DFT results

compound & case & functional & remark & result \\
\hline
gaseous benzaldehyde & O atom (bonded to C), molecule in vacuo & r2SCAN ΔSCF on r2SCAN+rVV10 geometries & - & O 1s ionization potential (IP, relative to vacuum, aligned to one experimental line) 537.40 eV; ΔBE(O 1s) vs. gas-phase H$_{2}$O (reference O bonded to 2 H) -2.50 eV; O 1s initial-state shift vs. O bound to 2 H in H$_{2}$O(g) -0.19 eV; final-state component ΔE$_{final}$ of the O 1s shift from O bonded to 2 H in H$_{2}$O gas -2.31 eV \\
hydroxylated monoclinic ZrO2(-111), with 4.5 bridging OH per nm² & surface O atom (bonded to Zr, and to Mo of the adsorbate; 0.8 Å above the adsorbate-free surface's top heavy atom) beside the adsorbed product of the step O-H* + MoO2Cl2 → O-MoO2Cl* + HCl, coverage 0.75 per nm² & PBEsol ΔSCF on r2SCAN+rVV10 geometries & its lab check passed, but had no case like this; the product may have lower forms & O 1s XPS binding energy referred to the vacuum level of the surface before adsorption and calibrated to a single measured peak 535.57 eV; E$_{B}$(O 1s) − E$_{B}$(substrate O 1s) 0.74 eV \\
low-cristobalite SiO$_{2}$ (101) facet terminated by single silanols at 4.9/nm² & O atom (bonded to C and Al) of intact adsorbed Al(OMe)3, adsorbed at a surface density of 0.61 × 10¹⁴ per cm² & HSE06 ΔSCF on r2SCAN+rVV10 geometries & its lab check passed, but had no case like this & O 1s XPS binding energy referred to the vacuum level of the surface before adsorption and calibrated to a single measured peak 536.74 eV; E$_{B}$(O 1s) − E$_{B}$(substrate O 1s) -1.21 eV \\
bare Ru(0001) & O atom (in OH; bonded to H, and to 3 Ru of the surface) of the adsorbed product of the step H2O → OH* + H* (H2O dissociates at a bond to H), coverage 0.99 per nm² & r2SCAN ΔSCF on r2SCAN+rVV10 geometries & the product may have lower forms & O 1s BE (vs. E$_{F}$, one-point calibration to experiment) 531.43 eV \\
hydroxylated monoclinic HfO2(-111), with 2.3 terminal OH and 2.3 bridging OH per nm² & O atom (bonded to C, and to Hf of the surface) of intact adsorbed tBuCOOH, coverage 0.76 per nm² & HSE06 ΔSCF on r2SCAN+rVV10 geometries & its lab check passed, but had no case like this; at best metastable, as a reacted form is lower & O 1s XPS binding energy referred to the vacuum level of the surface before adsorption and calibrated to a single measured peak 537.25 eV; E$_{B}$(O 1s) − E$_{B}$(substrate O 1s) 2.06 eV \\
clean (0001) face of Al$_{2}$O$_{3}$ in the alpha phase & surface O atom (bonded to 3 Al, and to C of the adsorbate; level with the adsorbate-free surface's top heavy atom) beside intact adsorbed CO2, adsorbed at a surface density of 0.73 × 10¹⁴ per cm² & PBEsol ΔSCF on r2SCAN+rVV10 geometries & - & O 1s XPS binding energy referred to the vacuum level of the surface before adsorption and calibrated to a single measured peak 538.45 eV; E$_{B}$(O 1s) − E$_{B}$(substrate O 1s) 2.99 eV \\
adsorbate-free β-Si$_{3}$N$_{4}$(0001) & O atom (bonded to H and C; donating an H bond to O) of intact adsorbed acetylacetone (enol), adsorbed at a surface density of 0.67 × 10¹⁴ per cm² & r2SCAN ΔSCF on r2SCAN+rVV10 geometries & its lab check passed, but had no case like this; the surface is metastable, as it has a lower form; at best metastable, as a reacted form is lower; less sure, as electrons probably drifted into a level that the hole pulls down & O 1s XPS binding energy referred to the vacuum level of the surface before adsorption and calibrated to a single measured peak 539.77 eV \\
monoclinic HfO2(010) between Mo(110) electrodes & O atom (bonded to 2 Mo at 2.15 to 2.27 Å and 2 Hf at 2.17 to 2.21 Å; 1.6 Å into the monoclinic HfO2(010) from the electrode's outer plane) in a stack & r2SCAN ΔSCF & atoms' shifts narrowly missed their lab check; one small model of the interface; the oxide's binding energies are probably too high & O 1s BE (vs. E$_{F}$, calibrated to one measured line) 530.83 eV \\